DFT results

formula & symmetry & case & method & remark & result \\
\hline
diamond cubic Si & - & complex of substitutional Au and substitutional Sn, charge +1, spin 1, about C3v symmetry, nucleus: Si with 3 Si at 2.34 to 2.36 Å and 1 Au at 2.42 Å, 2.42 Å from the atom with the most spin, mean of 3 alike & HSE06 & the ground state is unsure & net unpaired spin inside the atomic Voronoi polyhedron 0.252 electrons; integrated s spin density inside the atomic PAW sphere 0.009 electrons; spin-up minus spin-down p occupation in the atom's PAW sphere 0.095 electrons; integrated d spin density inside the atomic PAW sphere 0.004 electrons \\
Ga vacancy near the interface between SiO2 and GaN(1-100) & - & interface 2, 6.2 Å into GaN, 4×N coordination & HSE06 & one site in one model; the defect moves or rebonds away from this site; this method missed its lab check & isotropic 14N hyperfine parameter at the most spin-polarized atom in charge state +2 65.3 MHz \\
NTi & Fm-3m & open-type step running in the [11-2] direction on the (111) facet with titanium termination, step one layer high on the unreconstructed (7 11 9) vicinal surface (terrace width 13.4 Å), edge termination lowest in PBEsol energy at midway μ, least-coordinated atom Ti, 3-fold, N-rich by 1 atom per period relative to bulk and terrace stoichiometry & LDA on rescaled PBEsol geometries & such dipoles came out smaller than the few measured ones & dipole moment per step-edge period μ_step (positive for a work function decrease) 0.817 D \\
SiH2I2 adsorbed on Si-terminated tetragonal WSi2(112) precovered with 8.0 Cl per nm² & - & 1.24 nm² cell & r2SCAN+rVV10//rev-vdW-DF2 & the same calculation in rev-vdW-DF2 missed its lab check on clean surfaces; the surface itself rearranges; the layer rearranges into a lower form than its reference; the layer has a lower arrangement that the search missed; may include a further rebuilding of the surface & adsorption energy E_ads (negative = bound) -0.44 eV; adsorption energy relative to that on the clean surface (positive = destabilized) 0.22 eV \\
Ir(111) (clean surface) & - & O atom (in C2CoNO3; bonded to C; O-C 1.14 Å) of reacted Co(CO)3(NO) (split into C2CoNO3 (on Ir) and CO (on Ir)), coverage = 0.98/nm2 & PBEsol ΔSCF on r2SCAN+rVV10 geometries & its lab check passed, but had no case like this; other products may be lower; a charge-transfer final state, so the main line may lie higher & BE(O 1s) relative to the Fermi edge with single-line experimental calibration 532.18 eV \\
the aqueous cleavage of the Si-H bond of Si(OH)-H on an edge of a ten-atom cage cut from silicon and capped with H, as on a (100) face (a cluster model of silicon) by water (helped by NH3) & - & 3 further explicit waters, etchant at 1 mol/L, associative path & ωB97M-V/SMD//B3LYP-D4 & this method missed its lab check; no saddle was found, so a constrained structure stands in for it & ΔG(isolated reactants → transition state 2) for cleavage of the Si–H bond at 25 °C 74.1 kJ/mol \\
reaction in water in which HO2⁻ retains its O–O bond while cleaving the Si–O bond of a Si(OSiH3)(OH)F-OSiH3 cluster used to model SiO2 & - & 3 extra explicit H2O, [etchant] = 1 M, associative pathway & ωB97M-V/SMD//B3LYP-D4 & this method missed its lab check & Gibbs free energy of the reactant complex relative to the separated reactants at 25 °C -27.8 kJ/mol; Gibbs free energy of the first transition state (Si-O bond formation) relative to the separated reactants at 25 °C 7.3 kJ/mol; Gibbs free energy of the intermediate (adduct) relative to the separated reactants at 25 °C -24.3 kJ/mol; ΔG(isolated reactants → transition state 2) for cleavage of the Si–O bond at 25 °C 39.9 kJ/mol; ΔG of the product complex vs. separated reactants (25 °C) 4.2 kJ/mol \\
GaInO4Zn & P2/m & Re substituting for Ga, Ga and Zn ordered in rows, charge +1, spin 3/2, about C1 symmetry, nucleus: Ga with 5 O at 1.85 to 2.21 Å, 3.5 Å from the atom with the most spin & PBEsol on HSE06 geometries & - & ⁶⁹Ga quadrupolar coupling constant CQ 11.8 MHz; net unpaired spin inside the atomic Voronoi polyhedron 0.025 electrons \\
glassy Zr2Al2O7 & - & one Kr atom, at one cell's bottleneck, in a ring of 2 Al, 3 Zr and 5 O atoms, centred 1.44 Å from the nearest atom of the undisturbed glass, closest contact Kr to O 2.47 Å, at the transition state & r2SCAN+rVV10 & a learned potential made the glass; bonds of the glass change; a lower path may be missing & krypton partial charge from Bader analysis 0.01 e; max. glass-atom displacement 1.23 Å; strain energy of the glass network 4.14 eV \\
gas-phase ligand exchange via proton transfer Al(CH3)2Cl + (CH3)2NNH2 → Al(CH3N(CH3)NH)(CH3)Cl + CH4 & - & - & PBE0-D3(BJ)//ωB97X-D3(BJ) & - & enthalpy of reaction at 298 K -106.5 kJ/mol \\
gaseous BPhCl2 & - & name: dichloro(phenyl)borane & B2GP-PLYP-D3(BJ)//ωB97X-D3(BJ) & not checked against measurements & VIE 9.57 eV; AIE 9.31 eV; electron affinity at the fixed neutral geometry 0.38 eV; adiabatic electron affinity EA_ad 0.60 eV; anion vertical detachment energy 0.72 eV \\
CH3OH* → CH3O* + H* step on an Ru(10-15) slab with 2.4 Me-amd per nm² already adsorbed & - & 1.69 nm² cell, Me-amd: N,N'-dimethylacetamidinate & harmonic transition-state theory on RPBE//rev-vdW-DF2 & any barrier to entering the layer is left out & log10 of the reactive sticking coefficient at 300 °C, neglecting site blocking by the layer -11.0 \\